α-Ga2O3 (R-3c) with W on 6.25% of the Ga sites (2.6×10²¹ cm⁻³), periodic array of neutral dopants, at the undoped r2SCAN lattice, site symmetry 3 by r²SCAN (remark: not checked against measurements) -> ⟨d_NN⟩ around W 2.087 Å, distance from W to its closest neighboring atom 2.063 Å, longest W nearest-neighbor bond length 2.112 Å, shift of W away from its nominal lattice site 0.05 Å, total moment μ_tot per dopant 3 μB, average nearest-neighbor distance of the replaced atom in the undoped crystal 1.999 Å